Simulation summary

Formula & Symmetry & Case & Method & Remark & Result & experimental value \\
\hline
W$_{2}$MoGe$_{3}$Si$_{3}$ & I4mm, tetragonal & - & optB88-vdW & doubtful: it includes the strain energy of another functional's geometry & formation energy 0.02 eV atom⁻¹ & - \\
C15 Au$_{2}$Pb & - & +2.4% equibiaxial strain in (110) & SCAN & doubtful & energy relative to the unstrained structure 6.978 meV/atom & - \\
Lu$_{2}$Ni$_{3}$Si$_{5}$ & Ibam, orthorhombic & - & PET-OMat-S (machine-learned potential) & - & formation energy -0.75 eV atom⁻¹ & - \\
ordered Sc$_{0.75}$Al$_{0.25}$N & Cmmm, orthorhombic & - & PW91 & - & hole conductivity effective mass (directional harmonic mean) 0.330 m0 & - \\
FeSi (iron monosilicide) & Fm-3m, cubic & - & LDA & not the ground state & density of states N(E) averaged over approximately E$_{F}$ ± 0.2 eV 0.783 states/eV per atom; Fermi velocity averaged over the Fermi surface 2.085 10⁵ m/s; maximum local spin moment 0.000 μB & - \\
Y3AlO6 & Cm & - & MACE-MPA-0 (machine-learned potential) & - & average volume per atom 14.7 Å³ per atom & - \\
ordered MoS$_{1.5}$Se$_{0.5}$ & - & free-standing 2D crystal & MS2 & doubtful & EA 4.60 eV & - \\
Ni$_{4}$SiHf$_{3}$ & Pm, monoclinic & - & PBEsol & - & average volume per atom 14.6 Å³ per atom & - \\
LiBiF$_{4}$ & R-3m, rhombohedral & - & PET-MAD-S 1.6+D3(BJ) (machine-learned potential) & - & elastic modulus C$_{44}$ 30.03 GPa; Hill-averaged Poisson ratio 0.333; v$_{L}$ (polycrystal) 3.601 km/s; transverse sound velocity v$_{t}$ of the polycrystalline aggregate 1.803 km/s; Debye temperature Θ$_{D}$ from the average sound velocity 253.4 K & - \\
Mg2SSe & P3m1 & - & GW (G₀W₀@PBE) & - & calculated direct gap E$_{g}$,dir 4.177 eV & - \\
cubic tripotassium antimonide & Fm-3m, cubic & 1 GPa & HSE06@PBE & - & calculated bandgap 2.06 eV & K3Sb (cubic, Fm-3m): band gap = 1.4 eV (p-type photocathode) \\
WC-type vanadium(IV) carbide & - & - & WC & - & density of states N(E) averaged over approximately E$_{F}$ ± 0.2 eV 0.866 states/eV per atom; Fermi velocity averaged over the Fermi surface 2.539 10⁵ m/s; spin polarization near the Fermi level -9.37 %; maximum local spin moment 0.445 μB & - \\
Mn$_{3}$Fe$_{9}$Co$_{4}$ & Pmmm, orthorhombic & uniaxial strain ε = +1.5% along [001] & PBE & - & total magnetic moment per atom 2.05 μB per atom & - \\
HfTiSSe3 & P3m1 & - & PBE+D3(BJ) & - & lowest q = 0 optical phonon frequency ν$_{opt}$ (minus sign if imaginary) 32.55 cm^-1 & - \\
3C-carborundum & - & - & rev-vdW-DF2 & - & total-energy difference E − E_R3m -555.9 meV/atom & - \\
TaMo$_{3}$ & Cmmm, orthorhombic & - & PBEsol & - & density of states N(E) averaged over approximately E$_{F}$ ± 0.2 eV 0.467 states/eV per atom; Fermi velocity averaged over the Fermi surface 7.156 10⁵ m/s & - \\
Ge2Y2Te5 & P-3m1 & - & r2SCAN+rVV10 & - & density 5.736 g/cm3; mean distance to the closest neighbouring atom 2.981 Å; cell parameter a 4.298 Å; c lattice constant 17.39 Å; mean distance d$_{avg}$ of the 3 nearest atoms from the Y site 2.959 Å & - \\
CsCl-type BePd & - & - & PBE & - & density of states N(E) averaged over approximately E$_{F}$ ± 0.2 eV 0.415 states/eV per atom; Fermi velocity averaged over the Fermi surface 5.654 10⁵ m/s; intraband plasma frequency ω$_{p}$ (isotropic average) 7.051 eV; ρ × λ (directional average) 7.867 10⁻¹⁶ Ω m² & - \\
InAlS$_{3}$ & R32, rhombohedral & - & MACE-MPA-0 (machine-learned potential) & - & K$_{0}$ 83 GPa & - \\
MnFeCo & I4mm, tetragonal & strained +3.38% in shear between [100] and [001] & PBE & doubtful & density of states N(E) averaged over approximately E$_{F}$ ± 0.2 eV 1.501 states/eV per atom; Fermi velocity averaged over the Fermi surface 2.505 10⁵ m/s; spin polarization near the Fermi level -28.01 %; maximum local spin moment 1.878 μB; energy relative to the unstrained structure 5.803 meV/atom; shear component of the stress tensor 5.077 GPa & - \\
TaAl & Cmmm, orthorhombic & - & WC & - & formation energy -0.23 eV atom⁻¹ & TaAl (phase not stated): formation enthalpy = -19.2 kcal/mol, or -0.416 eV/atom (298 K) \\
Sc2InGaO6 & R3 & - & LDA & - & hole conductivity effective mass (directional harmonic mean) 1.972 m0 & - \\
W$_{2}$V$_{2}$SeTe$_{7}$ & P3m1, trigonal & at the lattice parameters of W$_{2}$Mo$_{2}$SeTe$_{7}$ & r2SCAN & - & total magnetic moment per atom 0.17 μB per atom & - \\
ordered Zr$_{0.25}$Hf$_{0.75}$O$_{2}$ & P2/m, monoclinic & - & PBE & - & transverse sound velocity v$_{t}$ of the polycrystalline aggregate 3.494 km/s; Debye temperature Θ$_{D}$ from the average sound velocity 494.8 K & - \\
Nb2W5 & C2/m & - & PBE+rVV10L & - & density of states N(E) averaged over approximately E$_{F}$ ± 0.2 eV 0.418 states/eV per atom & - \\
PtGe$_{4}$Se$_{2}$Te$_{3}$ & Cm, monoclinic & - & HSE06 & - & calculated bandgap 0.00 eV & - \\
Sr$_{5}$Zr$_{3}$Si$_{8}$ & C2, monoclinic & - & PBE & - & density 4.080 g/cm3; mean distance to the closest neighbouring atom 2.708 Å; cell parameter a 8.819 Å; lattice constant b 11.59 Å; c lattice constant 8.518 Å; β angle of the conventional unit cell 118.9 ° & - \\
Fe$_{2}$CoPd & P4/mmm, tetragonal & (001) biaxial strain, ε$_{∥}$ = -1.5%, ε$_{⊥}$ = 0 & CHGNet 0.3.0 (machine-learned potential) & - & energy relative to the unstrained structure 2.969 meV/atom; average in-plane stress (tensile positive) -2.611 GPa & - \\
ordered ZnS$_{0.2}$Te$_{0.8}$ & R3m, rhombohedral & - & LDA & - & average electron effective mass 0.12 m0 & - \\
ordered Ge$_{1.5}$Si$_{1.5}$N$_{4}$ & P-6, hexagonal & +0.75% equibiaxial strain in (0001) & HSE06@PBE & - & calculated direct gap E$_{g}$,dir 4.328 eV & - \\
ordered LuIn$_{1.5}$Ga$_{1.5}$ & Pmm2, orthorhombic & - & WC & doubtful & density of states N(E) averaged over approximately E$_{F}$ ± 0.2 eV 0.385 states/eV per atom & - \\
LiC & Immm, orthorhombic & - & HSE06@PBE & - & calculated bandgap 4.53 eV & - \\